{"formula": "reaction Ni(CH2CHCH2)2(g) + Si2H6(g) → NiSi2(s) + CH3CHCH2(g) + CH2CCH2(g) + 3 H2(g)", "xc": "RPBE//rev-vdW-DF2", "remark": "this method missed its lab check, putting depositions too far uphill", "reaction energy from total electronic energies [eV]": -0.95, "Gibbs free energy change at 200 °C for gaseous reactants and products each at 1 bar [eV]": -2.86, "Gibbs free energy change at 300 °C for gaseous reactants and products each at 1 bar [eV]": -3.22, "Gibbs free energy change at 400 °C for gaseous reactants and products each at 1 bar [eV]": -3.58}
{"formula": "silicon oxycarbide (amorphous, 9 at% C, 0 at% H, model formula Si42C10O64)", "case": "one CO molecule, energetically preferred site in one glass model, centered 3.41 Å from the nearest atom of the unperturbed network, closest approach O–O at 3.17 Å, guest at rest", "xc": "r2SCAN+rVV10", "remark": "the glass is a bond-switching model; for the intact gas, which may also react with the glass", "total Bader charge of the molecule [e]": 0.00, "intramolecular bond distance [angstrom]": 1.135, "largest atomic displacement u_max (glass atoms only) [angstrom]": 0.03, "glass deformation energy E_def [eV]": 0.00}